RPBE//r2SCAN+rVV10 predicts that the reaction H(surface) + 1/2 Cl2(g) → Cl(surface) + 1/2 H2(g) on Ge(110):H, one H on each top Ge atom, after substituting Cl for 6.6 H per nm² (lateral cell area of 1.36 nm²) (remark: r2SCAN+rVV10 missed its lab check on metals) has a mean reaction energy between zero coverage and this coverage of -1.20 eV.
rev-vdW-DF2//r2SCAN+rVV10 predicts that the reaction O(g) → O(surface) on 4H-SiC(000-1) slab whose top C atoms each carry one H, after adsorbing 6.1 O per nm² (lateral cell area of 0.98 nm²) (remark: r2SCAN+rVV10 missed its lab check on metals; a rebuilt layer, which a real surface needn't reach; on the hexagonally stacked one of this polytype's two terraces; this coverage is unstable against its neighbours, or a lower structure was missed) has a mean reaction energy between zero coverage and this coverage of -5.43 eV.